DFT results

According to rev-vdW-DF2//r²SCAN+rVV10, the reaction Si-H* + HfCp2Me2 → Si-Me* + HfH(C5H5)2Me (HfCp2Me2 = bis(cyclopentadienyl)dimethylhafnium) on Si(100)-(2×1), with one H on each dimer atom (1.18 nm² cell) (remark: r2SCAN+rVV10 missed its lab check on barriers) has an activation barrier (from the adsorbed state) of 1.04 eV and a transition-state energy (relative to the separated reactants) of 0.53 eV.
According to r²SCAN+rVV10, the reaction O-SiMe2(NMe2)* + H2 → O-SiHMe2* + HNMe2 (co-reactant's ligand exchange; following O-H* + SiMe2(NMe2)2 → O-SiMe2(NMe2)* + HNMe2; the grafted Si is bonded to one O of the surface) on α-cristobalite SiO₂(101) surface with a single-silanol density of 4.9 nm⁻² (1.63 nm² cell) (remark: this method missed its lab check on barriers) has an activation barrier (from the adsorbed state) of 2.10 eV, a transition-state energy (relative to the separated reactants) of 2.03 eV and a reverse barrier (from the adsorbed products) of 1.26 eV.